{"formula": "(100) Nb3Al2 surface", "sg": "P4/mbm, no. 127", "case": "17.4 Å film", "xc": "HSE06 hybrid DFT", "density of states within about 0.2 eV of the Fermi energy [states/eV per atom]": 0.450}
{"formula": "(101) Sr2YCu3O6 surface", "sg": "P4/mmm, no. 123", "case": "7.1 Å film", "xc": "r2SCAN meta-GGA", "density of states within about 0.2 eV of the Fermi energy [states/eV per atom]": 0.373}
{"formula": "(110) Ta4WMo5 surface", "sg": "P4/mmm, no. 123", "case": "9.0 Å film", "xc": "optPBE-vdW", "remark": "doubtful", "density of states within about 0.2 eV of the Fermi energy [states/eV per atom]": 0.737}
{"formula": "(110) RuIr5 surface", "sg": "P4/mmm, no. 123", "case": "7.6 Å film", "xc": "mBEEF", "density of states within about 0.2 eV of the Fermi energy [states/eV per atom]": 1.303}
{"formula": "(100) LaNiCuSi2 surface", "sg": "P4/nmm, no. 129", "case": "8.2 Å film", "xc": "DFT-LDA", "density of states within about 0.2 eV of the Fermi energy [states/eV per atom]": 0.639}
{"formula": "(100) Fe4Pt3Pd2 surface", "sg": "C2/m, no. 12", "case": "8.0 Å film", "xc": "r2SCAN meta-GGA", "density of states within about 0.2 eV of the Fermi energy [states/eV per atom]": 0.698, "largest atomic spin magnetic moment [μ_B]": 3.514}
{"formula": "Sc2NiIn2Sn4", "sg": "Cmmm", "case": "(100) surface, 4.2 Å film", "xc": "r2SCAN meta-GGA", "density of states within about 0.2 eV of the Fermi energy [states/eV per atom]": 0.576}
{"formula": "(10-10) Ag3In surface", "sg": "P63/mmc, no. 194", "case": "10.2 Å film", "xc": "PBEsol+D3(BJ)", "remark": "doubtful", "density of states within about 0.2 eV of the Fermi energy [states/eV per atom]": 0.320}
{"formula": "ZrTaSnSe6", "sg": "Cm, no. 8", "case": "2D sheet, 2 layers", "xc": "r2SCAN+D3(BJ)", "density of states within about 0.2 eV of the Fermi energy [states/eV per atom]": 0.243}
{"formula": "BaPdSi3", "sg": "I4mm, no. 107", "xc": "HSE06 hybrid DFT", "density of states within about 0.2 eV of the Fermi energy [states/eV per atom]": 0.330}
{"formula": "(001) RhSn4 surface", "sg": "I41/acd, no. 142", "case": "5.8 Å film", "xc": "HSE06 hybrid DFT", "density of states within about 0.2 eV of the Fermi energy [states/eV per atom]": 0.446}
{"formula": "(100) MoRh4Pt4 surface", "sg": "I4/mmm, no. 139", "case": "8.2 Å film", "xc": "r2SCAN+SOC", "density of states within about 0.2 eV of the Fermi energy [states/eV per atom]": 1.416}
{"formula": "(11-20) TaCu2 surface", "sg": "P6/mmm, no. 191", "case": "4.2 Å film", "xc": "r2SCAN+SOC", "density of states within about 0.2 eV of the Fermi energy [states/eV per atom]": 1.080}
{"formula": "(100) Nb5Bi surface", "sg": "Cmmm, no. 65", "case": "6.9 Å film", "xc": "HSE06 hybrid DFT", "remark": "doubtful", "density of states within about 0.2 eV of the Fermi energy [states/eV per atom]": 0.696}
{"formula": "InBi", "sg": "P4/nmm, no. 129", "xc": "vdW-DF3-opt1", "density of states within about 0.2 eV of the Fermi energy [states/eV per atom]": 0.262, "average Fermi velocity [10⁵ m/s]": 6.665}
{"formula": "(10-10) Hf2NiAsP surface", "sg": "P63/mmc, no. 194", "case": "9.8 Å film", "xc": "HISS", "density of states within about 0.2 eV of the Fermi energy [states/eV per atom]": 0.328}
{"formula": "BaAuSn", "sg": "P-6m2", "xc": "SG4", "density of states within about 0.2 eV of the Fermi energy [states/eV per atom]": 0.504, "average Fermi velocity [10⁵ m/s]": 4.870}
{"formula": "FePt3Ga", "sg": "C2/c", "case": "(010) surface, 14.5 Å film", "xc": "GGA-PBEsol", "density of states within about 0.2 eV of the Fermi energy [states/eV per atom]": 0.737, "spin polarisation near the Fermi level [%]": -42.30, "largest atomic spin magnetic moment [μ_B]": 3.116}
{"formula": "V3CoNi2", "sg": "P4/mmm", "case": "(110) surface, 8.9 Å film", "xc": "HSE06 hybrid DFT", "density of states within about 0.2 eV of the Fermi energy [states/eV per atom]": 0.721}
{"formula": "(11-20) Ba2SrCa surface", "sg": "R3m, no. 160", "case": "4.2 Å film", "xc": "r2SCAN+SOC", "remark": "doubtful: the cells may differ in a second way, such as a distortion that only some of them made, so their differences needn't come from the stated change", "density of states within about 0.2 eV of the Fermi energy [states/eV per atom]": 2.054}
{"formula": "(001) Zr2MoGe6 surface", "sg": "C222, no. 21", "case": "20.6 Å film", "xc": "GGA-PBEsol", "remark": "doubtful", "density of states within about 0.2 eV of the Fermi energy [states/eV per atom]": 0.407}
{"formula": "(110) Mn2FePdNi2 surface", "sg": "P4mm, no. 99", "case": "7.7 Å film", "xc": "HSE06 hybrid DFT", "remark": "doubtful: the cells may be in different spin or electronic states, so their differences needn't come from the stated change", "density of states within about 0.2 eV of the Fermi energy [states/eV per atom]": 0.228, "spin polarisation near the Fermi level [%]": -2.86}
{"formula": "(100) Sc5CO5 surface", "sg": "C2/m, no. 12", "case": "9.4 Å film", "xc": "AM05", "density of states within about 0.2 eV of the Fermi energy [states/eV per atom]": 0.388}
{"formula": "Zr5In3", "case": "(110) slab, about 8 Å thick ({101} on the underlying tetragonal axes)", "xc": "vdW-DF", "density of states within about 0.2 eV of the Fermi energy [states/eV per atom]": 1.242}
{"formula": "(010) HfTaNiSi2 surface", "sg": "C2/m, no. 12", "case": "7.6 Å film", "xc": "r2SCAN+rVV10", "density of states within about 0.2 eV of the Fermi energy [states/eV per atom]": 0.604}
{"formula": "Sc2Zr3Ni2", "sg": "C2/m, no. 12", "xc": "GGA-PBEsol", "density of states within about 0.2 eV of the Fermi energy [states/eV per atom]": 1.053}
{"formula": "(11-20) HfTi2C2N surface", "sg": "P3m1, no. 156", "case": "6.2 Å film", "xc": "HSE06 hybrid DFT", "density of states within about 0.2 eV of the Fermi energy [states/eV per atom]": 0.398}
{"formula": "Pd4BiAs3", "sg": "Imm2, no. 44", "xc": "rev-vdW-DF2", "density of states within about 0.2 eV of the Fermi energy [states/eV per atom]": 0.431}
{"formula": "(11-20) ZrAuIn surface", "sg": "P63mc, no. 186", "case": "11.4 Å film", "xc": "r2SCAN meta-GGA", "density of states within about 0.2 eV of the Fermi energy [states/eV per atom]": 0.775}
{"formula": "(110) Nb3Ir4Zn surface", "sg": "P4/mmm, no. 123", "case": "6.1 Å film", "xc": "HSE06 hybrid DFT", "density of states within about 0.2 eV of the Fermi energy [states/eV per atom]": 0.716}
{"formula": "Co5Te6", "case": "(10-11) film, about 11 Å thick", "xc": "r2SCAN meta-GGA", "density of states within about 0.2 eV of the Fermi energy [states/eV per atom]": 0.780}
{"formula": "Co4Ni5", "sg": "I4/mmm", "case": "(001) surface, 3.5 Å film", "xc": "r2SCAN meta-GGA", "density of states within about 0.2 eV of the Fermi energy [states/eV per atom]": 0.963, "spin polarisation near the Fermi level [%]": -73.94, "largest atomic spin magnetic moment [μ_B]": 2.107}